r2SCAN with semicore states gives an O atom (bonded to 4 Zn at 1.92 to 1.99 Å) in amorphous indium zinc oxide with an atomic In:Zn ratio of 1:5 (defect-free, quenched sample 5) (remark: such values missed their lab check; a learned potential made the glass) an electric quadrupole coupling constant C_Q of the O-17 nucleus of -1.40 MHz.